A neutral Cd atom on In's site in clean (110) surface of InAs (periodic surface cell, 1.57 nm²) was studied in rev-vdW-DF2//r2SCAN+rVV10 (remark: r2SCAN+rVV10 missed its lab check), where its E_seg (layer 6 → top layer), negative if favorable equals 0.00 eV, its 6th-to-2nd-layer segregation energy, negative when segregation is favoured equals 0.01 eV, its E_seg(6→3), negative = favourable equals 0.02 eV and its E_seg(6→4), negative = favourable equals 0.00 eV. Within ωB97M-V//r2SCAN+rVV10, a neutral In atom on Ga's site in adsorbate-free GaAs(110) at an in-plane lattice strain of −3.0% (periodic surface cell, 1.27 nm²) (remark: r2SCAN+rVV10 missed its lab check) is found to have an E_seg (layer 6 → top layer), negative if favorable of -0.23 eV, a 6th-to-2nd-layer segregation energy, negative when segregation is favoured of -0.16 eV, an E_seg(6→3), negative = favourable of -0.01 eV and an E_seg(6→4), negative = favourable of -0.01 eV. A neutral Te atom on As's site in clean (110) surface of InAs (periodic surface cell, 1.57 nm²) was studied in r2SCAN+rVV10 (remark: this method missed its lab check; may include the trapping of the dopant's carrier), where its E_seg (layer 6 → top layer), negative if favorable equals -0.83 eV, its 6th-to-2nd-layer segregation energy, negative when segregation is favoured equals -0.25 eV, its E_seg(6→3), negative = favourable equals -0.15 eV and its E_seg(6→4), negative = favourable equals 0.01 eV. Within rev-vdW-DF2//r2SCAN+rVV10, a neutral In atom on Ge's site in H-passivated Ge(110) (periodic surface cell, 1.36 nm²) (remark: r2SCAN+rVV10 missed its lab check) is found to have an E_seg (layer 6 → top layer), negative if favorable of 0.03 eV, a 6th-to-2nd-layer segregation energy, negative when segregation is favoured of -0.05 eV, an E_seg(6→3), negative = favourable of 0.01 eV, an E_seg(6→4), negative = favourable of -0.01 eV and an E_seg, layer 6 → top layer, with loss of that site's H as ½ H₂ (negative for favourable segregation) of -0.16 eV.